Calculated properties

formula & symmetry & case & method & result \\
\hline
MoTeSe & R3m & +1% biaxial strain in the (0001) plane & PBE+D3(BJ) & ΔE vs. the undeformed cell 2.218 meV per atom; average in-plane stress (tensile positive) 1.765 GPa \\
Zr2TiCrN4 & P2/m & - & HSEsol & highest spin magnetic moment among all atomic sites 2.332 μB \\